In7P5As2 in R3m, No. 160, uniaxial strain ∥ [0001]: -1.2%
functional: DFT (PBEsol)
V/N: 26.0 A^3/atom

ZnSnSb2 in I-42d
functional: PET-OMat-S (machine-learned potential)
V/N: 32.8 A^3/atom

ZnSnO2 in Pm, No. 6, 8 GPa
functional: DFT (r2SCAN)
V/N: 13.3 A^3/atom

CuAu-I ordered GaInAs2 in P-4m2
functional: revPBE+D3(BJ)
V/N: 25.3 A^3/atom